hydroxylated m-ZrO2(-111) at a bridging OH density of 4.5 per nm², functionalised by O-H* + MoOF4 → O-MoOF3* + HF, reaction MoOF3* + H2 → MoHOF2* + HF, 1.33 nm² cell, gas at 10 Pa / transition-state theory on HSE06-D3(BJ)//r2SCAN+rVV10 (remark: not checked against measurements) / Arrhenius activation energy of desorption of the gaseous product (250 °C) 0.36 eV / log10 of the rate constant of desorption of the gaseous product in s⁻¹ (250 °C) 11.8
bare Cu(111) surface, reaction [C4H9S]* + AlEt3 → Et* + [C4H9S]AlEt2 (AlEt3 = triethylaluminium) at a full inhibitor layer of butanethiol (bound by BuSH → C4H9S* + ½ H2; 6.1 per nm²), 1.48 nm² cell, gas at 10 Pa / transition-state theory on optB88-vdW//r2SCAN+rVV10 (remark: not checked against measurements; a surface atom is drawn up, over an unknown barrier; with estimated vibrations) / Arrhenius activation energy of desorption of the gaseous product (250 °C) 1.03 eV / log10 of the rate constant of desorption of the gaseous product in s⁻¹ (250 °C) 8.6
Si(100)(2×1) saturated with one NH2/H pair per dimer (all NH2 on one side of the row), reaction Si-H* + MoCl5 → Si-Cl* + MoHCl4 at a full inhibitor layer of butanethiol (bound by BuSH + NH2* → C4H9S* + NH3; 3.4 per nm²), 1.18 nm² cell, gas at 10 Pa / transition-state theory on r2SCAN+rVV10 (remark: not checked against measurements; with estimated vibrations) / Arrhenius activation energy of desorption of the gaseous product (400 °C) 0.90 eV / log10 of the prefactor of desorption of the gaseous product in s⁻¹ (400 °C) 19.4 / log10 of the rate constant of desorption of the gaseous product in s⁻¹ (400 °C) 12.7
amorphous Al2O3 with 7.2 OH/nm², reaction C8H11O3Si* + H2 → C8H12O3Si + H* at a full inhibitor layer of trimethoxy(phenyl)silane (bound by SiPh(OMe)3 + H* → SiC8H11O2* + CH4O; 1.8 per nm²), 1.11 nm² cell, gas at 10 Pa / transition-state theory on ωB97M-V//r2SCAN+rVV10 (remark: r2SCAN+rVV10 missed its lab check on layers' densities and losses; one patch of a glass that a learned potential made; other bonds change too; the slab has a lower form; with estimated vibrations) / Arrhenius activation energy of desorption of the gaseous product (250 °C) 1.77 eV / log10 of the rate constant of desorption of the gaseous product in s⁻¹ (250 °C) 4.1